DFT results

Within r2SCAN+D3(BJ), W4S3Se5 (Pm) (biaxially strained by -1.6% in the (001) plane) is found to have a longest distance from Se to its first shell of neighbours of 2.521 Å and a strain normal to the (001) plane of 0.670 %.